First-principles data

We ran rVV10 on C<sub>30</sub>H<sub>12</sub>O<sub>4</sub> [P-1, triclinic] (remark: doubtful) and found that its reciprocal of the direction-averaged inverse hole effective mass is 2.155 m₀.
When LaRuSi2 [Cmcm] is calculated with SCAN (remark: doubtful: it includes the strain energy of another functional's geometry), the formation energy from the elements is -0.76 eV atom⁻¹.
We ran GGA-PBEsol on Ca<sub>2</sub>ScAg<sub>4</sub>Ge<sub>3</sub> [P-4m2, tetragonal] (lattice parameters set to Ca<sub>2</sub>ScPd<sub>4</sub>Ge<sub>3</sub> values) and found that its C<sub>33</sub> is 167.6 GPa, its C<sub>44</sub> is 17.53 GPa, its Voigt-Reuss-Hill Poisson ratio ν<sub>VRH</sub> is 0.398, its polycrystalline longitudinal sound velocity is 4.567 km s⁻¹, its transverse elastic wave velocity in the polycrystal is 1.883 km s⁻¹ and its θ<sub>D</sub> from elastic constants is 238.2 K.
We ran LDA on HgZn<sub>3</sub>S<sub>2</sub>Se<sub>2</sub> [Pmm2, orthorhombic] and found that its volume per atom is 21.3 Å³ per atom.
We ran HSE06 on Pb<sub>2</sub>SnSiP<sub>4</sub> [I-4, tetragonal] and found that its volume per atom is 24.8 Å³ per atom.
We ran GGA-PBEsol on SiO<sub>2</sub> [I4<sub>1</sub>/amd, tetragonal] (-1% uniaxial deformation along [100]) and found that its frequency of the lowest Γ-point optical mode (negative values denote imaginary frequencies) is -40.31 cm⁻¹, its mean high-frequency relative permittivity is 1.891 and its orientationally averaged refractive index in the long-wavelength limit is 1.375. Measurements on unstrained SiO2 (amorphous) find an electronic permittivity of 2.13 (293 K, square of refractive index) and a refractive index of 1.46 (glass).
When KLi<sub>2</sub>Ag<sub>3</sub>O<sub>6</sub> [C2/m, monoclinic] is calculated with r2SCAN+D4 (remark: doubtful: it includes the strain energy of another functional's geometry), the formation energy from the elements is -0.81 eV atom⁻¹.
We ran rev-vdW-DF2 on SbNS2F6 [C2/m] (at 1 GPa) and found that its volume per atom is 15.9 Å³ per atom.
We ran SevenNet-l3i5 (machine-learned potential) on Rb<sub>3</sub>SbF<sub>6</sub> [R3, rhombohedral] (+1% (0001) biaxial strain) and found that its ΔE vs. the undeformed cell is 0.703 meV atom⁻¹ and its average in-plane stress (tensile positive) is 0.508 GPa.
We ran HSE06 on CuInSi<sub>2</sub>O<sub>6</sub> [R3, rhombohedral] (+0.5% (0001) biaxial strain) and found that its cell parameter a is 4.820 Å, its c-axis length is 14.59 Å, its volumetric mass density is 5.608 g cm⁻³, its ⟨d<sub>NN</sub>⟩ is 1.832 Å, its minimum distance from Si to its nearest neighbors is 1.772 Å and its longest Si bond length in the first coordination shell is 1.823 Å.
When Li<sub>4</sub>OBr<sub>2</sub> [I4/mmm, tetragonal] (-1% (110) biaxial strain) is calculated with r2SCANh, the calculated band-gap energy is 6.27 eV.
We ran WC on Lu<sub>3</sub>As<sub>2</sub>Se [P-3m1, trigonal] and found that its DOS within ~0.2 eV of E<sub>F</sub> is 0.239 states/eV per atom.
When A15 Cr3Rh [Pm-3n] (-1% biaxial strain in the (001) plane) is calculated with r²SCAN, the DOS within ~0.2 eV of E<sub>F</sub> is 1.467 states/eV per atom, the ΔE vs. the undeformed cell is 4.124 meV atom⁻¹ and the average in-plane stress (tensile positive) is -5.545 GPa.
We ran r2SCAN-L on Be<sub>8</sub>HfSc<sub>3</sub> [Fmmm, orthorhombic] (remark: doubtful: it includes the strain energy of another functional's geometry) and found that its formation energy from the elements is -0.11 eV atom⁻¹.
We ran AM05 on LiNbO3-type MgTiO<sub>3</sub> [R3c, rhombohedral] (+2% (0001) biaxial strain) and found that its reciprocal of the direction-averaged inverse hole effective mass is 2.180 m₀.
When sphalerite-type CdTe (+3% shear, axes [001] and [110]) is calculated with MACE-MPA-0+D3(BJ) (machine-learned potential), the ΔE vs. the undeformed cell is 1.705 meV atom⁻¹ and the shear stress is 0.518 GPa.
We ran r²SCAN on Os<sub>2</sub>Al<sub>3</sub>Ga [C2, monoclinic] and found that its calculated direct band gap is 1.077 eV.
We ran r²SCAN on La<sub>2</sub>Y<sub>4</sub>Li<sub>5</sub>Cd [I4/mmm, tetragonal] and found that its DOS within ~0.4 eV of E<sub>F</sub> is 1.087 states/eV per atom.
When HfCl<sub>4</sub> [P2/c, monoclinic] (+1% (001) biaxial strain) is calculated with rev-vdW-DF2, the effective mass of electrons is 2.57 m₀.
We ran r²SCAN on YSc<sub>2</sub>Ge<sub>4</sub> [Immm, orthorhombic] and found that its cell parameter a is 3.880 Å, its unit-cell edge length b is 4.071 Å, its c-axis length is 17.69 Å, its volumetric mass density is 5.577 g cm⁻³ and its ⟨d<sub>NN</sub>⟩ is 2.656 Å.
When CoCu<sub>3</sub> [I4/mmm, tetragonal] is calculated with PBEsol+DMFT, the largest persistent d-electron local moment in the paramagnet is 1.236 μ_B, the largest instantaneous d-shell magnetic moment is 1.665 μ_B and the mass enhancement m*/m is 4.096.
We ran GGA-PBEsol on Ni2CuIn4 [R-3m] and found that its formation energy from the elements is -0.04 eV atom⁻¹.
We ran GGA-PBEsol on Sr<sub>2</sub>SnSb<sub>2</sub> [Cmc2<sub>1</sub>, orthorhombic] and found that its volumetric mass density is 5.340 g cm⁻³, its ⟨d<sub>NN</sub>⟩ is 3.061 Å, its cell parameter a is 4.512 Å, its unit-cell edge length b is 21.22 Å, its c-axis length is 6.982 Å and its avg. NN distance at the Sn site (4 neighbors) is 3.024 Å.
We ran rVV10 on LiHfRhPb [F-43m, cubic] and found that its volume per atom is 17.8 Å³ per atom.
When BiSbSeTe<sub>2</sub> [C2, monoclinic] (at 1 GPa) is calculated with optB88-vdW, the volume per atom is 32.5 Å³ per atom.
When Ti2Pt3Ni3 [Pmmm] (+1% uniaxial strain along [010], other dimensions held) is calculated with r²SCAN, the ⟨d<sub>NN</sub>⟩ is 2.621 Å, the minimum distance from Pt to its nearest neighbors is 2.603 Å and the longest Pt bond length in the first coordination shell is 2.740 Å.
We ran HSE06 on MnNi<sub>6</sub> [C2/m, monoclinic] and found that its net spin moment is 1.26 μ_B/atom.
When Cs2H2Te [C2/c] (+1% biaxial strain in the (010) plane) is calculated with MS-PBEl, the calculated band-gap energy is 3.11 eV.
When Hf<sub>4</sub>MoWPb<sub>2</sub> [P4/mmm, tetragonal] is calculated with GGA-PBEsol, the DOS within ~0.2 eV of E<sub>F</sub> is 0.521 states/eV per atom.
When HfAl<sub>2</sub>F<sub>8</sub> [C2/m, monoclinic] ((010)-plane biaxial strain: +2%, cell clamped out of plane) is calculated with DD-PBE0, the calculated direct band gap is 5.878 eV.
We ran SG4 on K<sub>2</sub>BaIrO<sub>5</sub> [Immm, orthorhombic] and found that its volume per atom is 15.7 Å³ per atom.
When TaAg [P4/nmm] is calculated with HSE06, the DOS within ~0.2 eV of E<sub>F</sub> is 0.673 states/eV per atom and the Fermi-surface average of v<sub>F</sub> is 4.926 10⁵ m/s.